{"formula": "C7H5NO5", "sg": "P-1", "case": "-0.8% biaxial strain in the (100) plane", "xc": "DD-r2SCANH", "calculated minimum direct energy gap [eV]": 5.167}
{"formula": "BaHfPb2O6", "sg": "P4mm", "xc": "HSE", "calculated minimum direct energy gap [eV]": 2.672}
{"formula": "InGaSTe", "sg": "Ima2", "case": "at 4.5 GPa", "xc": "HSE", "calculated minimum direct energy gap [eV]": 0.297}
{"formula": "KGaS2", "sg": "C2", "xc": "r²SCAN", "calculated minimum direct energy gap [eV]": 3.638}
{"formula": "LiGaSnSe4", "sg": "I-4", "xc": "HSE", "calculated minimum direct energy gap [eV]": 2.471, "hole conductivity effective mass (directional harmonic mean) [m_e]": 0.496}
{"formula": "CuInI4", "sg": "C2/m", "case": "at 4 GPa", "xc": "HSE", "calculated minimum direct energy gap [eV]": 0.624}
{"formula": "AgHF2", "sg": "P63/mmc", "xc": "HSE", "calculated minimum direct energy gap [eV]": 3.726, "hole conductivity effective mass (directional harmonic mean) [m_e]": 5.151, "modulus of rigidity (Hill average) [GPa]": 5.56, "aggregate Young's modulus Y (VRH) [GPa]": 15.90, "elastic stiffness c11 [GPa]": 42.39, "elastic stiffness c12 [GPa]": 30.82}
{"formula": "fcc Ar", "xc": "rVV10", "calculated minimum direct energy gap [eV]": 8.316, "measured": "band gap 14.3 eV (solid, solid, not at room temperature)"}
{"formula": "ordered Hf0.5Zr0.5O2", "sg": "Cmmm", "case": "+2.25% shear strain between [100] and [001]", "xc": "DFT-LDA", "calculated minimum direct energy gap [eV]": 3.554}
{"formula": "zinc-blende BeS", "sg": "F-43m", "case": "-2% biaxial strain in the (001) plane", "xc": "RS-DDH", "calculated minimum direct energy gap [eV]": 7.013}
{"formula": "V2MoO8", "sg": "Cmm2", "xc": "evGW0@PBEsol", "calculated minimum direct energy gap [eV]": 2.904}
{"formula": "C6Al2Cl10N2Te4", "sg": "P-1", "xc": "HSE06+D3(BJ)", "calculated minimum direct energy gap [eV]": 1.024, "hole conductivity effective mass (directional harmonic mean) [m_e]": 1.943}
{"formula": "UCdO4", "sg": "R-3m", "case": "+1.5% biaxial strain in the (0001) plane", "xc": "GGA-PBEsol", "calculated minimum direct energy gap [eV]": 2.167}
{"formula": "CsNa2TaSe3O", "sg": "Cm", "case": "at 3 GPa", "xc": "evGW0@r2SCAN", "calculated minimum direct energy gap [eV]": 4.835}
{"formula": "PbBiSbB2O7", "sg": "R3", "case": "on the lattice of BaBiSbB2O7", "xc": "r²SCAN", "calculated minimum direct energy gap [eV]": 3.070}
{"formula": "Sc2O3", "sg": "Pbcn", "xc": "DFT-LDA", "calculated minimum direct energy gap [eV]": 3.601, "measured": "Sc2O3 (cubic, Ia-3): band gap 6.0 eV"}
{"formula": "Sr2Ti2SnO8", "sg": "C2/m", "xc": "LC-ωPBE", "calculated minimum direct energy gap [eV]": 10.35}
{"formula": "RbHg2GaTe4", "sg": "I222", "xc": "HSE", "calculated minimum direct energy gap [eV]": 1.979, "hole conductivity effective mass (directional harmonic mean) [m_e]": 1.143}
{"formula": "Nb3SbO8F4", "sg": "Pmm2", "xc": "HSEsol", "calculated minimum direct energy gap [eV]": 3.467}
{"formula": "SeOI2", "sg": "Pmmn", "xc": "rev-vdW-DF2", "calculated minimum direct energy gap [eV]": 1.300}
{"formula": "Sr2AuO2I", "sg": "R-3m", "xc": "AM05", "calculated minimum direct energy gap [eV]": 2.574}
{"formula": "Mg2ZnGeO4", "sg": "C2/m", "xc": "HSE", "calculated minimum direct energy gap [eV]": 3.623, "optical transition energy (median) [eV]": 7.909}
{"formula": "C23H25NO4", "sg": "P-1", "xc": "HISS", "calculated minimum direct energy gap [eV]": 2.779}
{"formula": "Mg2Cd3ZnS6", "sg": "P2/m", "case": "-2% uniaxial strain along [001]", "xc": "HSE06@PBE", "calculated minimum direct energy gap [eV]": 1.860}
{"formula": "ferroelectric LiNbO3", "sg": "R3c", "xc": "DD-r2SCANH", "calculated minimum direct energy gap [eV]": 5.696, "measured": "smallest direct gap 4.3 eV (single crystal, 298 K, direct transition)"}
{"formula": "BeCd5Te6", "sg": "P3m1", "xc": "B1WC", "calculated minimum direct energy gap [eV]": 1.662}
{"formula": "CoC6N6H3", "sg": "P-31m", "xc": "r²SCAN", "calculated minimum direct energy gap [eV]": 4.711}
{"formula": "LiZrNO", "sg": "Pmmn", "xc": "HSE", "calculated minimum direct energy gap [eV]": 2.936}
{"formula": "InAlS3", "sg": "R3c", "case": "+2% biaxial strain in the (0001) plane, other dimensions held", "xc": "mBJ", "calculated minimum direct energy gap [eV]": 2.555}
{"formula": "HgCd3Se2Te2", "sg": "R3m", "xc": "r2SCANh", "calculated minimum direct energy gap [eV]": 0.707}
{"formula": "SrPtO3", "sg": "P6322", "case": "on the lattice of CaPtO3", "xc": "GW (G₀W₀@r2SCAN)", "calculated minimum direct energy gap [eV]": 4.600}
{"formula": "In4Ga2Se5S", "sg": "P3m1", "case": "at 2 GPa", "xc": "HSE06+D3", "calculated minimum direct energy gap [eV]": 1.279, "hole conductivity effective mass (directional harmonic mean) [m_e]": 0.259}